When Nb2V2CN3 [No. 10] is calculated with HSE06 (remark: doubtful: it includes the strain energy of another functional's geometry), the heat of formation is -1.00 eV per atom.
We ran rSCAN on Mg4MoTeO10 [No. 38] (remark: doubtful: it includes the strain energy of another functional's geometry) and found that its heat of formation is -2.38 eV per atom.
When Pd2AuCu3 [No. 123] is calculated with PET-OMat-S (machine-learned potential), the heat of formation is -0.13 eV per atom.
We ran revTPSS on MgIrCuGa [No. 216] and found that its heat of formation is -0.28 eV per atom.